Simulation summary

* Ge1 Nb1 O6 Sc1 (P42nm, tetragonal), point defect Vac_Ge^0, 36-atom cell: DD-RSH-CAM (remark: doubtful) computed widest DOS gap near the Fermi level E_F 3.071 eV
* ceria (CeO2), point defect Nb_Ce, 1 in 8: RS-DDH computed widest DOS gap near the Fermi level E_F 3.028 eV, computed occupied-unoccupied gap 0.000 eV, total spin magnetic moment of the cell 1 μB, highest spin moment of any atom 0.172 μB [lab value: undoped CeO2 (cubic, Fm-3m): band gap 3.2 eV]
* Se1 Sr6 Te5 (C2/m, monoclinic): HSE06+SOC computed widest DOS gap near the Fermi level E_F 2.273 eV, computed occupied-unoccupied gap 2.273 eV
* Cd3 Mg2 Se6 Zn1 (Cm, monoclinic), point defect Vac_Mg^0 (site 2 of 2), 36-atom cell: HSE06 hybrid DFT computed widest DOS gap near the Fermi level E_F 1.827 eV, computed occupied-unoccupied gap 0.000 eV, highest spin moment of any atom 0.277 μB
* Li2HgSnTe4 (I-42m), Cd substituting for Hg, 1 in 4: r²SCANh computed widest DOS gap near the Fermi level E_F 1.372 eV, computed occupied-unoccupied gap 1.372 eV
* ordered In0.5Al0.5Sb (R3m, rhombohedral), point defect Zn_Al (site 2 of 2), 1 in 8: DFT (PBEsol) computed widest DOS gap near the Fermi level E_F 0.355 eV, computed occupied-unoccupied gap 0.000 eV
* Cs2K2HgAs2 (R-3m), neutral Hg-on-As antisite, 28-atom cell: vdW-DF-cx computed widest DOS gap near the Fermi level E_F 0.556 eV, computed occupied-unoccupied gap 0.000 eV
* Ca1 Cl6 Li2 Mg1 (R3, rhombohedral), point defect Zn_Ca, 1 in 4: HSE06 hybrid DFT computed widest DOS gap near the Fermi level E_F 5.901 eV, computed occupied-unoccupied gap 5.901 eV
* Cd5 S4 Se2 Zn1 (Pmm2, orthorhombic), point defect Vac_Cd^0 (next to 3 S and 1 Se), 24-atom cell: r2SCAN meta-GGA (remark: doubtful: the moment doesn't fit the electron count, so bands are partly filled on this k-mesh) computed widest DOS gap near the Fermi level E_F 1.305 eV, computed occupied-unoccupied gap 0.000 eV
* Cu1 Se3 Sr1 Y1 (Cmcm, orthorhombic): DFT-LDA computed widest DOS gap near the Fermi level E_F 0.983 eV, computed occupied-unoccupied gap 0.983 eV
* Zn2CdTe3 (Cmc21): HSE06 hybrid DFT computed widest DOS gap near the Fermi level E_F 1.977 eV, computed occupied-unoccupied gap 1.977 eV
* La2TaNbO8 (P2): HSE06 hybrid DFT computed widest DOS gap near the Fermi level E_F 4.982 eV, computed occupied-unoccupied gap 4.982 eV
* P, point defect O_P in a sheet, 1 in 48: HSE06 hybrid DFT (remark: doubtful: the cell isn't fully relaxed) computed widest DOS gap near the Fermi level E_F 1.159 eV, computed occupied-unoccupied gap 0.000 eV
* As1 P5, point defect Sb_P (site 2 of 5) in a sheet, 1 in 25: HSE06 hybrid DFT computed widest DOS gap near the Fermi level E_F 1.592 eV, computed occupied-unoccupied gap 1.592 eV
* MgAl2O4 (Cmcm), P substituting for O (next to 2 Al and 2 Mg), 1 in 40: DFT-LDA (remark: doubtful) computed widest DOS gap near the Fermi level E_F 1.905 eV
* Mn3 Na1 O6 (C2/m, monoclinic), point defect S_O (site 1 of 2), 1 in 18: MS0 computed widest DOS gap near the Fermi level E_F 1.140 eV, computed occupied-unoccupied gap 0.000 eV
* Mg3V2O8 (Cmce): HSE06 hybrid DFT computed widest DOS gap near the Fermi level E_F 4.962 eV, computed occupied-unoccupied gap 4.962 eV [lab value: optical gap 3.85 eV (fundamental absorption boundary, optical absorption)]
* ordered Cd0.125Zn0.875S (Pm, monoclinic), point defect As_S (site 6 of 8), 1 in 16: HSE06 hybrid DFT (remark: doubtful: differences from other cells or methods may come from unequal k-meshes, smearings or other settings) computed widest DOS gap near the Fermi level E_F 1.445 eV
* Hg1 Mg1 P4 Sn2 (I-4, tetragonal), point defect In_Sn (site 2 of 2), 1 in 8: optB88-vdW computed widest DOS gap near the Fermi level E_F 0.498 eV, computed occupied-unoccupied gap 0.000 eV
* 4H-SiC (P63mc, hexagonal): HSE06 hybrid DFT computed widest DOS gap near the Fermi level E_F 3.196 eV, computed occupied-unoccupied gap 3.196 eV [lab value: band gap 3.26 eV (4H, below 5 K)]
* Mg3 Nb6 O11 (P-3m1, trigonal): HSE06 hybrid DFT computed widest DOS gap near the Fermi level E_F 1.234 eV, computed occupied-unoccupied gap 1.234 eV
* ordered In0.5Al0.5N (Pmm2, orthorhombic), point defect Cd_In (site 1 of 2), 1 in 12: DFT (PBEsol) (remark: doubtful: the moment doesn't fit the electron count, so bands are partly filled on this k-mesh) computed widest DOS gap near the Fermi level E_F 0.564 eV, computed occupied-unoccupied gap 0.000 eV [lab value: In0.5Al0.5N (alloy, wurtzite, P63mc): optical gap 2.56 eV (film, sputtered on sapphire, degenerate n-type 10^20-10^21 cm-3, Burstein-Moss shifted)]
* wurtzite-stannite Cu2HgSiS4: r²SCANh computed widest DOS gap near the Fermi level E_F 1.421 eV, computed occupied-unoccupied gap 1.421 eV
* Ca1 F5 Mn1 (C2/c, monoclinic): HISS (remark: not the ground state; doubtful) computed widest DOS gap near the Fermi level E_F 4.381 eV